DFT results

Crystal, Space group, Functional, Calculated least direct gap [eV], Calculated band gap with spin-orbit coupling [eV], Calculated least direct gap with spin-orbit coupling [eV], measured
CsSnIF2, #6, HSE06, 3.61, 3.54, 3.55, -
BaCu2SnSeS3, #1, HSE06, 1.97, 1.96, 1.96, BaCu2SnSeS3 (P31): band gap 1.8 eV